First-principles data

Tl2PbI2Cl2 in I4/mmm | r2SCAN+rVV10 shifted to the HSE06 gap | long-wavelength index of refraction: 2.26 | ε_inf: 5.09 | refractive index n (λ = 589 nm): 2.42 | long-wavelength refractive-index anisotropy: 0.257 | birefringence value (Δn) at λ = 589 nm: 0.339 | Abbe's number: 9.2
AgTaBr6 in C2/m | r2SCAN+rVV10 shifted to the HSE06 gap | long-wavelength index of refraction: 2.27 | ε_inf: 5.16 | refractive index n (λ = 589 nm): 2.53 | long-wavelength refractive-index anisotropy: 0.114 | birefringence value (Δn) at λ = 589 nm: 0.064 | photon energy at which the direct absorption coefficient reaches 1 μm⁻¹: 2.32 eV
RbNaPb2As2 in P3m1 | r2SCAN+rVV10 shifted to the HSE06 gap | long-wavelength index of refraction: 3.45 | ε_inf: 11.9 | refractive index n (λ = 589 nm): 4.18 | long-wavelength refractive-index anisotropy: 0.362 | birefringence value (Δn) at λ = 589 nm: 1.023 | photon energy at which the direct absorption coefficient reaches 1 μm⁻¹: 0.78 eV
YScSe3 in Cmcm | r2SCAN shifted to the HSE06 gap | long-wavelength index of refraction: 2.89 | ε_inf: 8.34 | refractive index n (λ = 589 nm): 3.35 | long-wavelength refractive-index anisotropy: 0.094 | birefringence value (Δn) at λ = 589 nm: 0.176 | photon energy at which the direct absorption coefficient reaches 1 μm⁻¹: 1.95 eV
C7H8Cl3N in P2_1/c | r2SCAN+rVV10 shifted to the HSE06 gap | long-wavelength index of refraction: 1.79 | ε_inf: 3.19 | refractive index n (λ = 589 nm): 1.83 | long-wavelength refractive-index anisotropy: 0.154 | birefringence value (Δn) at λ = 589 nm: 0.173 | Abbe's number: 23
C13H14BrNO4 in C2 | r2SCAN+rVV10 shifted to the HSE06 gap | long-wavelength index of refraction: 1.71 | ε_inf: 2.91 | refractive index n (λ = 589 nm): 1.74 | long-wavelength refractive-index anisotropy: 0.143 | birefringence value (Δn) at λ = 589 nm: 0.163 | Abbe's number: 29
Ge2S3 in Pnma | r2SCAN+rVV10 shifted to the HSE06 gap | long-wavelength index of refraction: 3.02 | ε_inf: 9.14 | refractive index n (λ = 589 nm): 3.36 | long-wavelength refractive-index anisotropy: 0.068 | birefringence value (Δn) at λ = 589 nm: 0.138 | photon energy at which the direct absorption coefficient reaches 1 μm⁻¹: 1.25 eV; vs experiment: Ge2S3 (amorphous): refractive index = 2.3 (glass)
C24H26N4 in P-1 | r2SCAN+rVV10 shifted to the HSE06 gap | long-wavelength index of refraction: 1.82 | ε_inf: 3.29 | refractive index n (λ = 589 nm): 1.88 | long-wavelength refractive-index anisotropy: 0.503 | birefringence value (Δn) at λ = 589 nm: 0.601 | Abbe's number: 15
Li2Ba2UN4 in C2/m | r2SCAN shifted to the HSE06 gap | long-wavelength index of refraction: 2.73 | ε_inf: 7.45 | refractive index n (λ = 589 nm): 3.16 | long-wavelength refractive-index anisotropy: 0.178 | birefringence value (Δn) at λ = 589 nm: 0.451 | photon energy at which the direct absorption coefficient reaches 1 μm⁻¹: 1.97 eV
AcBr3 in P63/m | r2SCAN+rVV10 shifted to the HSE06 gap | long-wavelength index of refraction: 1.96 | ε_inf: 3.85 | refractive index n (λ = 589 nm): 2.01 | long-wavelength refractive-index anisotropy: 0.034 | birefringence value (Δn) at λ = 589 nm: 0.036 | Abbe's number: 32
KPrSiSe4 in P2_1 | r2SCAN+rVV10 shifted to the HSE06 gap | long-wavelength index of refraction: 2.33 | ε_inf: 5.42 | refractive index n (λ = 589 nm): 2.46 | long-wavelength refractive-index anisotropy: 0.092 | birefringence value (Δn) at λ = 589 nm: 0.121 | Abbe's number: 13
CaCd3F8 in Pm-3m | r2SCAN shifted to the HSE06 gap | long-wavelength index of refraction: 1.56 | ε_inf: 2.42 | refractive index n (λ = 589 nm): 1.57 | Abbe's number: 73 | photon energy at which the direct absorption coefficient reaches 1 μm⁻¹: 6.64 eV | calculated optical absorption onset relative to E_g: 0.87 eV